Calculated properties

r2SCAN+rVV10 run on Ru(0001) (clean surface), reaction HfCp(NMe2)3 → Hf(C5H5)(NMe2)2* + NMe2* (HfCp(NMe2)3 = (cyclopentadienyl)tris(dimethylamido)hafnium) at a full inhibitor layer of ethanol (bound by EtOH → C2H5O* + ½ H2; 5.7 per nm²), less one molecule per cell,, surface cell area 1.57 nm² (remark: not checked against measurements; an unconfirmed saddle; the inhibitors move aside, over an unknown barrier) finished: transition-state energy (relative to the separated reactants) = 0.71 eV, activation barrier (from the adsorbed state) = 1.41 eV, shift of the transition-state energy by the inhibitor (inhibited less uninhibited surface, each at its best site) = 3.19 eV
LAK on r2SCAN geometries run on amorphous In-Ga-Zn-O (In:Ga:Zn = 1:2:1), O atom (neighbours Ga at 1.86 Å (which has 3 O), Ga at 1.99 Å (6 O), In at 2.11 Å (6 O), In at 2.57 Å (5 O); 2.87 Å from the defect) at an O vacancy holding one H (charge 0; as H on metal; the missing O was bonded to 2 Ga and 1 Zn; nearest metals Ga at 1.6 Å, Zn at 2.1 Å, Ga at 2.3 Å, Ga at 3.1 Å and Zn at 3.1 Å) (remark: a learned potential made the glass; this form is never the stable one in HSE06) finished: net s spin on the atom (in its PAW sphere) = 0.005 electrons, net p spin on the atom (in its PAW sphere) = 0.060 electrons
DD-r2SCAN run on diamond cubic Si (Fd-3m), Mn on Si's site, net spin 3 μB at charge 0 and 4 μB at charge -1 (remark: may be a broken-symmetry spin state; from an extrapolated curve; such barriers missed their lab check, and real ones can be far lower) finished: classical capture barrier from the configuration-coordinate curves (electron capture at charge 0) = 0.45 eV, classical capture barrier from the configuration-coordinate curves (hole capture at charge -1) = 0.75 eV
LAK on r2SCAN geometries run on amorphous In-Ga-Zn oxide (In:Ga:Zn = 10:1:1), In atom (bonded to 4 O and 1 H; to 5 O without the defect; 2.25 Å from the defect) at an O vacancy holding one H (charge +1; as H on metal; the missing O was bonded to 3 In; nearest metals In at 2.1 Å, In at 2.3 Å, In at 2.4 Å, In at 2.9 Å and Zn at 3.2 Å) (remark: such values missed their lab check, which had only other elements; a learned potential made the glass) finished: quadrupole coupling C_Q of ¹¹⁵In = 213 MHz